[ωB97M-V//r2SCAN+rVV10] amorphous HfO2 with 6.7 OH/nm², HfCl4 adsorbed on a full inhibitor layer of butanoic acid (bound by nPrCOOH + OH* → C4H7O2* + H2O; 5.0 per nm²), surface cell area 1.19 nm² (remark: not checked against measurements; one patch of a glass that a learned potential made): molecular adsorption energy (negative if bound) = -0.53 eV
[r2SCAN+rVV10] a-Si3N4 surface bearing 4.3 NH2 groups and 4.3 NH groups per nm², bis(ethylcyclopentadienyl)ruthenium adsorbed on a full inhibitor layer of phenol (bound by phenol → C6H5O* + H*; 1.7 per nm²), surface cell area 1.16 nm² (remark: not checked against measurements; one patch of a glass that a learned potential made; the slab has a lower form): molecular adsorption energy (negative if bound) = -1.07 eV